r2SCAN+rVV10 run on α-cristobalite SiO2(101) with 4.9 single silanols per nm², band of the Si-O stretch of OH bonded to Si (mixed with the motion of the slab's own bonds; the 3rd highest in wavenumber of 3 such; one mode per cell) at the reacting site after the step O-H* + Si(nPr)(OMe)3 → O-Si(nPr)(OMe)2* + MeOH, 1.6 nm² cell (remark: such values missed their lab check in r2SCAN+rVV10; the product may have lower forms) finished: wave number (harmonic) = 908 cm^-1, harmonic vibrational frequency upon H-to-D isotopic substitution = 913 cm^-1
DFT-PBEsol run on (2×1)-reconstructed Si(001) with all other surface sites left bare, band of the bend of SiH bonded to Ge and two Si (the higher in wavenumber of 2 such; one mode per cell) at the reacting site before the step H* + Cl* → HCl(g) (at the two atoms of one dimer (Si-H and Ge-Cl)), 2.4 nm² cell finished: wave number (harmonic) = 589 cm^-1
r2SCAN+rVV10 run on β-Si3N4(0001) with 6.0 NH2 and 6.0 NH per nm², band of the symmetric N-H stretch of hydrogen-bonded NH2 bonded to Si (the lower in wavenumber of 2 such; 2 modes per cell) at the reacting site after the step N-MoF5* + N2H4 → N-MoF4(NHNH2)* + HF (earlier: MoF6 binds at N-H and loses F as HF; one surface proton had also moved), 1.5 nm² cell (remark: such values missed their lab check in r2SCAN+rVV10; the product may have lower forms) finished: ω_harm (intensity-weighted mean) = 3468 cm^-1, harmonic vibrational frequency upon H-to-D isotopic substitution = 2508 cm^-1
rev-vdW-DF2 run on hydroxylated (001) face of monoclinic-phase HfO2 with bridge-bonded OH at an areal density of 7.6 nm⁻², band of the bend of OH bonded to two Hf (the 2nd highest in wavenumber of 3 such; one mode per cell) at the reacting site after the step O-H* + SiMe3(NMe2) → O-SiMe3* + HNMe2, 1.1 nm² cell (remark: such values missed their lab check in r2SCAN+rVV10; the product may have lower forms) finished: wave number (harmonic) = 1121 cm^-1
r2SCAN+rVV10 run on H-terminated Ge(110) (apart from the reaction site), band of the symmetric Ge-H stretch of GeH3 bonded to Ge (one mode per cell) at the reacting site after the step GeH4(g) → GeH3* + H* (at two bonded surface atoms (bare Ge and bare Ge)), 1.4 nm² cell (remark: the product may have lower forms) finished: wave number (harmonic) = 2112 cm^-1, Morse estimate of the anharmonic vibrational wave number = 2034 cm^-1, harmonic vibrational frequency upon H-to-D isotopic substitution = 1498 cm^-1